Calculated properties

r²SCAN gives arsenic on the germanium site ($\mathrm{As_{Ge}}$) (next to 3 Ge and 1 Sn) in Sn$_{3}$Ge$_{2}$ (Cm) (1/12 substitution) a substitution energy of 0.23 eV.

r²SCAN gives a film with its surfaces parallel to the (0001) planes of NbAu$_{4}$ (approx. thickness: 12 Å, orientation: {111} (parent cubic basis), substitution: Ag for outermost Au) a density of states within about 0.2 eV of the Fermi level of 0.469 states/eV per atom.

M06-SX gives tin on the zinc site ($\mathrm{Sn_{Zn}}$) (5-fold site) in CaZn$_{2}$Al$_{2}$ (P4/nmm) (25% Sn-doped) a density of states within about 0.4 eV of the Fermi level of 0.201 states/eV per atom.

GGA-PBEsol gives Eu$_{2}$CN$_{2}$Cl$_{2}$ (010) (C2/m) (10.3 Å thick) a mean distance to the nearest neighbour of 2.053 Å, a distance between the film's outermost nuclei of 8.514 Å and a shortest distance between two atoms of 1.235 Å.